First-principles data

| Crystal | Symmetry | Functional | Result |
|---|---|---|---|
| BaLaIr4Ge4 | P4/mmm, #123 | r²SCAN | bulk modulus 94 GPa |
| CsCoFe2Cl8 | P-1, #2 | r²SCAN | Curie temperature 105 K; mean field temperature 194 K; Curie Weiss temperature -136 K; magnon bandwidth 47 meV |